First-principles data

Task: estimate the DFT (PBEsol) result for Ba2LaBiO6 [R-3].
Answer: total (electronic + ionic) dielectric constant 29

Task: estimate the r2SCAN meta-GGA result for orthorhombic Ba$_{2}$SrO$_{3}$ [Immm, No. 71] (-1.5% strain applied along the [010] axis).
Answer: total (electronic + ionic) dielectric constant 41

Task: estimate the r2SCAN meta-GGA result for rhombohedral RbHS [R3m, No. 160] (at a pressure of 3 GPa).
Answer: total (electronic + ionic) dielectric constant 5

Task: estimate the r2SCAN meta-GGA result for Cs4K3RbTe4 [P-43m].
Answer: total (electronic + ionic) dielectric constant 6

Task: estimate the SOGGA result for Fr2MgH4 [I4/mmm].
Answer: total (electronic + ionic) dielectric constant 10

Q: What does r2SCAN meta-GGA give for rhombohedral SrB$_{2}$PtO$_{6}$ [R$\bar{3}$, No. 148] (under biaxial strain of +1% in the (11$\bar{2}$0) plane)?
A: The total (electronic + ionic) dielectric constant is 8.

Task: estimate the DFT (PBEsol) result for wurtzite GaP [P6$_{3}$mc, No. 186] (at a pressure of 0.5 GPa).
Answer: total (electronic + ionic) dielectric constant 12
Measurements on GaP (zincblende, F-43m) at ambient pressure find a static permittivity of 11.1 (300 K).

Task: estimate the DFT (PBEsol) result for Be2Mg2SeTe3 [P-4m2].
Answer: total (electronic + ionic) dielectric constant 9